Calculated properties

formula & space group & system & functional & remark & smallest-magnitude principal value of the ¹⁷O hyperfine tensor [MHz] & ¹⁷O HFC principal value A$_{ii}$ (second largest in magnitude) [MHz] & ¹⁷O A-tensor eigenvalue of largest magnitude [MHz] & core correction A$_{1c}$ to the ¹⁷O Fermi-contact hyperfine coupling [MHz] \\
\hline
m-HfO$_{2}$ & - & Ta$_{Hf}$-N$_{O}$ pair, charge +1, spin 1/2, on the O site with 3 Hf at a mean 2.08 Å, about C1 symmetry, nucleus: O with 1 Ta at 2.17 Å and 3 Hf at 2.18 to 2.29 Å, 2.85 Å from the atom with the most spin & HSE & this charge is never the stable one & -4.01 & -4.14 & -15.2 & 2.76 \\
sapphire (Al$_{2}$O$_{3}$) & - & Cu$_{i}$-Ga$_{Al}$ pair, charge +2, spin 1/2, about C1 symmetry, nucleus: O with 1 Cu at 1.91 Å and 4 Al at 1.91 to 2.09 Å, 1.91 Å from the atom with the most spin & HSE & - & -21.5 & -21.6 & -70.4 & 12.5 \\
beta-Ga2O3 & C2/m & Fe on Ga's site next to Li on Ga's site, charge -2, spin 5/2, on the Ga site with 6 O at a mean 2.00 Å and the Ga site with 6 O at a mean 2.00 Å, about C1 symmetry, nucleus: O with 2 Ga at 1.82 to 1.92 Å and 1 Fe at 2.03 Å, 2.03 Å from the atom with the most spin & HSE & - & -9.20 & -11.0 & -17.3 & 2.46 \\